Calculations on a surface Si atom (bonded to 3 Si, and to O of the adsorbate; 1.9 Å below the adsorbate-free surface's top heavy atom; one of 2 alike) beside reacted Hf(OMe)4 (turned into C4H12Cl2HfO4 (with Cl2 from the slab, on Si)) on dimerized Si(100) (2×1) with a monolayer of Cl, one on each dimer atom (0.85 nm⁻² coverage) with r2SCAN+rVV10 (remark: other products may be lower) yield a shortest bond length Si-Si of 2.34 Å, a longest bond length Si-Si of 2.41 Å and a bond length Si-O (to the adsorbate) of 1.70 Å.